DFT results

formula & symmetry & theory & bulk resistivity at room temperature [uOhm cm] \\
\hline
tetragonal ZrZnGa & P4/nmm, #129 & DFT-PBEsol & 16.7 \\
CaIrGeH & P4/nmm & DFT-r2SCAN & 28.2 \\